Formula, Symmetry, Case, Method, Remark, Result
GeCl2F3I, "Cmce, no. 64", -, r2SCAN+D3(BJ), -, hole mass (harmonic mean over directions) 1.449 m_e
CoNiAl2, Pmma, -, PET-OMat-S (machine-learned potential), -, energy of formation -0.62 eV per atom
W8Ta2Zr, "C2/m, no. 12", -, SOGGA11, doubtful: it includes the strain energy of another functional's geometry, energy of formation -0.02 eV per atom
TiCuAgF8, P3m1, at 12 GPa, BEEF-vdW, -, spin polarisation near the Fermi level -16.64 %
Ag2AuS2, "C2/m, no. 12", -, r2SCAN-L, -, density of states within about 0.2 eV of the Fermi level 0.150 states/eV per atom
VMo2Si2, "P4/mbm, no. 127", -, r2SCAN, -, density of states within about 0.2 eV of the Fermi level 0.734 states/eV per atom
HoNaS2, "R-3m, no. 166", -, TASK, not the ground state, net moment 1.00 μB per atom
NiCs2F5, "P4/mmm, no. 123", -, PET-OMat-S (machine-learned potential), -, shear modulus (Hill average) 13.37 GPa; Young's modulus (Hill average) 33.66 GPa; highest zone-centre vibration of the computed cell 546.3 cm⁻¹; Poisson's ratio (Hill average) 0.258; longitudinal speed of sound in a polycrystal 3.206 km/s; transverse speed of sound in a polycrystal 1.830 km/s
FeK2Se2, "Ibam, no. 72", -, r2SCAN+rVV10, doubtful: it includes the strain energy of another functional's geometry, energy of formation -1.04 eV per atom
MoNb5, "P-3m1, no. 164", -, WC, without LO-TO splitting, top optical phonon 237 cm⁻¹
Mn2O3, "R-3, no. 148", -3% isotropic strain within the (0001) plane, r2SCAN, -, net moment 1.60 μB per atom
CuYbGe, "P6_3/mmc, no. 194", -, r2SCAN, -, energy of formation -0.64 eV per atom
double perovskite NbLa2LiO6, -, +2.4% biaxial (001) strain at constant perpendicular cell length, PBEsol, -, "energy relative to the unstrained cell 9.796 meV/atom; mean in-plane stress, positive in tension 5.000 GPa"
Ru3Ta3GeSi2, "P-62m, no. 189", -, SevenNet-0 (machine-learned potential), without LO-TO splitting, top optical phonon 364 cm⁻¹
VLiBr4, "P2/m, no. 10", 120° spin-spiral state, rVV10, -, largest spin moment on one atom 1.889 μB
InNi2Al, P4/mmm, -, PBEsol, -, volume 13.3 Å³ per atom